{"compound": "alpha-cristobalite SiO2 (101) surface, single silanol coverage 4.9 /nm²", "system": "reaction O-SiMe3* + BCl3 → O-BCl2* + SiMe3Cl (inhibitor's displacement; following O-H* + SiMe3(NMe2) → O-SiMe3* + HNMe2; the grafted Si is bonded to one O of the surface), 1.63 nm² supercell", "method": "RPBE//r2SCAN+rVV10", "remark": "not checked against measurements", "adsorption energy before reaction (negative if bound) [eV]": 0.36, "reaction energy (from the separated reactants to the separated products) [eV]": -0.42, "reaction energy (from the separated reactants to the adsorbed products, before desorption) [eV]": -0.14, "desorption energy of the gaseous product [eV]": -0.28}